First-principles data

Compound; Space group; Case; Theory; Bond length H-H (at the defect, 64-site cell, one k-point) [Å]; Net spin moment [μB]
zinc-blende ZnSe; F-43m; interstitial H next to interstitial H, charge 0, D2d symmetry; DFT-r2SCAN; 0.744; 0
zinc-blende InP; F-43m; H_i-H_i pair, tetragonal (D2d) defect with net charge 0; DFT-r2SCAN; 0.748; 0